compound, space group, functional, remark, mixing enthalpy with respect to P-3m1 LaPtI and P-3m1 LaPtBr [meV atom⁻¹]
La4Pt4I3Br, Cm, HSE06+D3(BJ), doubtful: it includes the strain energy of another functional's geometry, 2.967